First-principles data

tristrontium tetraphosphate (space group P1̄, no. 2)
functional: r²SCAN
rms displacement at 298 K (O, a): 0.112 Å
rms displacement at 298 K (O, b): 0.110 Å
rms displacement at 298 K (O, c): 0.113 Å

LiNbO3-type ZnTiO3 (space group R3c), at 300 K
functional: r²SCAN
lattice thermal conductivity: 5.3 W/(m K)
isotopically pure lattice thermal conductivity: 5.4 W/(m K)
lattice thermal conductivity in 100 nm grains: 3.7 W/(m K)
lattice thermal diffusivity: 1.7 mm²/s
isochoric heat capacity: 3.12 MJ/(m³ K)
heat capacity weighted anharmonic linewidth percent of frequency: 3.3

Ni₃Fe₄(PO₄)₆ (space group P1̄, no. 2)
functional: r2SCAN+U and HSE06
electronic permittivity: 3.51
ionic permittivity: 6.17
refractive index: 1.87
birefringence: 0.064
reflectance below the gap: 0.092
electronic polarisability: 43.9 Å³ per formula unit

BiSiSe₃ (space group R3̄, no. 148)
functional: r2SCAN+rVV10
rms displacement at 298 K (Bi, c): 0.164 Å
rms displacement at 298 K (Bi, perpendicular to c): 0.110 Å
rms displacement at 298 K (Si, c): 0.126 Å
rms displacement at 298 K (Si, perpendicular to c): 0.105 Å
rms displacement at 298 K (Se, c): 0.135 Å
rms displacement at 298 K (Se, perpendicular to c): 0.117 Å

SrBi₂SnO₆ (space group R3, no. 146)
functional: r²SCAN
remark: signs depend on the cell's orientation
second-harmonic coefficient (d31): 6.10 pm/V
second-harmonic coefficient (d33): 3.60 pm/V
second-harmonic coefficient (d22): 2.71 pm/V
second-harmonic coefficient (d11): 2.51 pm/V

MoSeS (space group P-3m1)
functional: r2SCAN+rVV10
nearest neighbours (Mo–S): 2.41 Å
nearest neighbours (Mo–Se): 2.52 Å

CuIn₄SnS₈ (space group R3m, no. 160), evaluated at temperature T = 300 K
functional: r²SCAN
remark: metallic, and in good metals electrons carry most of the heat; the lattice part leaves out scattering by electrons, so may be too high
lattice thermal conductivity within one 100 nm grain (a): 1.4 W/(m K)
lattice thermal conductivity within one 100 nm grain (b): 1.4 W/(m K)
lattice thermal conductivity within one 100 nm grain (c): 1.3 W/(m K)

monoclinic zinc metasilicate pyroxene
functional: r²SCAN
electron Frohlich coupling: 2.04
electron polaron binding: 137 meV
electron polaron mass: 0.63 m_e
hole Frohlich coupling: 5.38
hole polaron binding: 386 meV
mean longitudinal polar phonon: 66 meV